Calculated properties

| formula | space group | theory | slope of ω(P) for the highest-energy phonon [cm-1/GPa] | Grüneisen parameter of the highest-frequency mode | minimum mode Grüneisen parameter for frequencies at or above 50 cm-1 | K [GPa] |
|---|---|---|---|---|---|---|
| TcBe22 | #227 | DFT-r2SCAN | 7.5 | 1.11 | -0.04 | 137 |